Simulation summary

Task: estimate the PBEsol on r2SCAN geometries result for Ga migration by the vacancy mechanism in TiB2 in P6/mmm (on Ti's site, paired with a vacancy of Ti) (remark: the same calculation in r2SCAN missed its lab check; may not be converged with the cell's size; an upper bound).
Answer: activation energy for diffusion with a frozen-in vacancy concentration 5.15 eV

Task: estimate the PBEsol on r2SCAN geometries result for vacancy-mediated migration of Ir in TaC in Fm-3m (replacing carbon, with a carbon-site vacancy as its partner) (remark: the same calculation in r2SCAN missed its lab check).
Answer: activation energy for diffusion with a frozen-in vacancy concentration 2.81 eV

Task: estimate the optB86b-vdW on r2SCAN geometries result for vacancy-mediated migration of Sc in Nb2N in P-31m (replacing niobium, with a niobium-site vacancy as its partner) (remark: the same calculation in r2SCAN missed its lab check).
Answer: activation energy for diffusion with a frozen-in vacancy concentration 3.14 eV

Q: What does RPBE on r2SCAN geometries give for vacancy-mediated migration of Ga in ScAl in Pm-3m (replacing aluminum, with an aluminum-site vacancy as its partner) (remark: the same calculation in r2SCAN missed its lab check; the whole cell distorts, so it may depend on the cell's size; an upper bound)?
A: The activation energy for diffusion with a frozen-in vacancy concentration is 2.34 eV.

Task: estimate the RPBE on r2SCAN geometries result for Nb migration by the vacancy mechanism in ZrB2 in P6/mmm (on Zr's site, paired with a vacancy of Zr) (remark: the same calculation in r2SCAN missed its lab check; may not be converged with the cell's size).
Answer: activation energy for diffusion with a frozen-in vacancy concentration 6.18 eV

Q: What does r2SCAN give for vacancy-mediated migration of Sb in NbAl3 in I4/mmm (replacing aluminum, with an aluminum-site vacancy as its partner) (remark: this method missed its lab check)?
A: The activation energy for diffusion with a frozen-in vacancy concentration is 0.40 eV.

Q: What does PBEsol on r2SCAN geometries give for Ta migration by the vacancy mechanism in WC in P-6m2 (on W's site, paired with a vacancy of W) (remark: the same calculation in r2SCAN missed its lab check)?
A: The activation energy for diffusion with a frozen-in vacancy concentration is 3.80 eV.

Q: What does PBEsol on r2SCAN geometries give for vacancy-mediated migration of W in TiSi in Pnma (on the Ti site, paired with a V_Ti, axes b < c < a) (remark: the same calculation in r2SCAN missed its lab check)?
A: The activation energy for diffusion with a frozen-in vacancy concentration is 3.85 eV.

Task: estimate the optB86b-vdW on r2SCAN geometries result for vacancy-mediated migration of Ir in NiSi2 in Fm-3m (replacing nickel, with a nickel-site vacancy as its partner) (remark: the same calculation in r2SCAN missed its lab check; an upper bound).
Answer: activation energy for diffusion with a frozen-in vacancy concentration 4.04 eV

Q: What does RPBE on r2SCAN geometries give for Os migration by the vacancy mechanism in TiC in Fm-3m (on Ti's site, paired with a vacancy of Ti) (remark: the same calculation in r2SCAN missed its lab check; a lower path may be missing)?
A: The activation energy for diffusion with a frozen-in vacancy concentration is 5.24 eV.

Q: What does r2SCAN give for Ni migration by the vacancy mechanism in Ru2Al3 in I4/mmm (on Al's site, paired with a vacancy of Al) (remark: this method missed its lab check; an upper bound)?
A: The activation energy for diffusion with a frozen-in vacancy concentration is 0.89 eV.

Task: estimate the RPBE on r2SCAN geometries result for vacancy-mediated migration of K in NbSi2 in P6222 (replacing silicon, with a silicon-site vacancy as its partner) (remark: the same calculation in r2SCAN missed its lab check).
Answer: activation energy for diffusion with a frozen-in vacancy concentration 0.23 eV

Q: What does RPBE on r2SCAN geometries give for vacancy-mediated migration of Pt in TaN in P-62m (replacing tantalum, with a tantalum-site vacancy as its partner) (remark: the same calculation in r2SCAN missed its lab check; may not be converged with the cell's size)?
A: The activation energy for diffusion with a frozen-in vacancy concentration is 3.37 eV.

Q: What does optB86b-vdW on r2SCAN geometries give for vacancy-mediated migration of Co in IrAl in Pm-3m (replacing iridium, with an iridium-site vacancy as its partner) (remark: the same calculation in r2SCAN missed its lab check; may not be converged with the cell's size; an upper bound)?
A: The activation energy for diffusion with a frozen-in vacancy concentration is 4.44 eV.

Task: estimate the optB86b-vdW on r2SCAN geometries result for vacancy-mediated migration of Ga in RuTi in Pm-3m (replacing ruthenium, with a ruthenium-site vacancy as its partner) (remark: the same calculation in r2SCAN missed its lab check; an upper bound).
Answer: activation energy for diffusion with a frozen-in vacancy concentration 3.94 eV

Q: What does PBEsol on r2SCAN geometries give for vacancy-mediated migration of Pd in Mo3Al in Pm-3n (replacing molybdenum, with a molybdenum-site vacancy as its partner) (remark: the same calculation in r2SCAN missed its lab check; an upper bound)?
A: The activation energy for diffusion with a frozen-in vacancy concentration is 2.42 eV.

Q: What does optB86b-vdW on r2SCAN geometries give for vacancy-mediated migration of Ge in Mo2C in Pbcn (on the Mo site, paired with a V_Mo, axes a < c < b) (remark: the same calculation in r2SCAN missed its lab check)?
A: The activation energy for diffusion with a frozen-in vacancy concentration is 2.32 eV.

Q: What does PBEsol on r2SCAN geometries give for vacancy-mediated migration of Mn in Pd2Si in P-62m (replacing palladium, with a palladium-site vacancy as its partner) (remark: the same calculation in r2SCAN missed its lab check)?
A: The activation energy for diffusion with a frozen-in vacancy concentration is 1.29 eV.

Task: estimate the PBEsol on r2SCAN geometries result for vacancy-mediated migration of Be in TiN in Fm-3m (replacing nitrogen, with a nitrogen-site vacancy as its partner) (remark: the same calculation in r2SCAN missed its lab check).
Answer: activation energy for diffusion with a frozen-in vacancy concentration 2.16 eV

Task: estimate the PBEsol on r2SCAN geometries result for vacancy-mediated migration of Ge in HfC in Fm-3m (replacing carbon, with a carbon-site vacancy as its partner) (remark: the same calculation in r2SCAN missed its lab check).
Answer: activation energy for diffusion with a frozen-in vacancy concentration 3.33 eV

Q: What does optB86b-vdW on r2SCAN geometries give for vacancy-mediated migration of La in MoSi2 in I4/mmm (replacing silicon, with a silicon-site vacancy as its partner) (remark: the same calculation in r2SCAN missed its lab check; may not be converged with the cell's size)?
A: The activation energy for diffusion with a frozen-in vacancy concentration is -0.45 eV.

Q: What does optB86b-vdW on r2SCAN geometries give for vacancy-mediated migration of Li in OsAl in Pm-3m (replacing aluminum, with an aluminum-site vacancy as its partner) (remark: the same calculation in r2SCAN missed its lab check; a lower, disordered structure isn't counted; a lower path may be missing)?
A: The activation energy for diffusion with a frozen-in vacancy concentration is 2.90 eV.

Q: What does RPBE on r2SCAN geometries give for Cr migration by the vacancy mechanism in MoN in Pnma (on Mo's site, paired with a vacancy of Mo, axes b < c < a) (remark: the same calculation in r2SCAN missed its lab check; the perfect host can distort, which makes this less sure)?
A: The activation energy for diffusion with a frozen-in vacancy concentration is 2.23 eV.

Q: What does PBEsol on r2SCAN geometries give for vacancy-mediated migration of Na in RhSi in Pnma (Si-substitutional, in a pair with V_Si, axes chosen so that c > a > b) (remark: the same calculation in r2SCAN missed its lab check)?
A: The activation energy for diffusion with a frozen-in vacancy concentration is 0.69 eV.

Task: estimate the optB86b-vdW on r2SCAN geometries result for vacancy-mediated migration of Ag in ZrC in Fm-3m (replacing zirconium, with a zirconium-site vacancy as its partner) (remark: the same calculation in r2SCAN missed its lab check; a lower resting form isn't counted; an upper bound; a lower path may be missing).
Answer: activation energy for diffusion with a frozen-in vacancy concentration 1.17 eV

Task: estimate the RPBE on r2SCAN geometries result for vacancy-mediated migration of Sn in TaSi2 in P6222 (replacing silicon, with a silicon-site vacancy as its partner) (remark: the same calculation in r2SCAN missed its lab check).
Answer: activation energy for diffusion with a frozen-in vacancy concentration 0.54 eV

Task: estimate the r2SCAN result for vacancy-mediated migration of Ge in HfN in Fm-3m (replacing nitrogen, with a nitrogen-site vacancy as its partner) (remark: this method missed its lab check).
Answer: activation energy for diffusion with a frozen-in vacancy concentration 3.38 eV

Task: estimate the r2SCAN result for vacancy-mediated migration of Li in Ti2AlN in P63/mmc (replacing aluminum, with an aluminum-site vacancy as its partner) (remark: this method missed its lab check).
Answer: activation energy for diffusion with a frozen-in vacancy concentration 0.85 eV

Q: What does optB86b-vdW on r2SCAN geometries give for vacancy-mediated migration of Ti in TaB2 in P6/mmm (replacing tantalum, with a tantalum-site vacancy as its partner) (remark: the same calculation in r2SCAN missed its lab check)?
A: The activation energy for diffusion with a frozen-in vacancy concentration is 6.22 eV.

Q: What does r2SCAN give for vacancy-mediated migration of Mn in W2C in P-31m (replacing tungsten, with a tungsten-site vacancy as its partner) (remark: this method missed its lab check; a lower path may be missing)?
A: The activation energy for diffusion with a frozen-in vacancy concentration is 2.69 eV.

Q: What does PBEsol on r2SCAN geometries give for vacancy-mediated migration of vanadium in MoP in P-6m2 (replacing molybdenum, with a molybdenum-site vacancy as its partner) (remark: the same calculation in r2SCAN missed its lab check)?
A: The activation energy for diffusion with a frozen-in vacancy concentration is 4.12 eV.

Task: estimate the optB86b-vdW on r2SCAN geometries result for Y migration by the vacancy mechanism in PtAl2 in Fm-3m (on Al's site, paired with a vacancy of Al) (remark: the same calculation in r2SCAN missed its lab check; may not be converged with the cell's size).
Answer: activation energy for diffusion with a frozen-in vacancy concentration 0.37 eV